Computed values

Sb in Si(001) at +3.5% strain under As at Δμ = −0.1 eV was studied in DFT-r2SCAN, where its surface energy γ equals 0.651 J/m^2, its clearing chemical potential equals -0.881 eV, its mean value of the surface stress equals 2.00 N/m, its distance to the nearest phase transition equals 0.70 eV and its energy change upon segregation ΔE_seg equals -1.12 eV.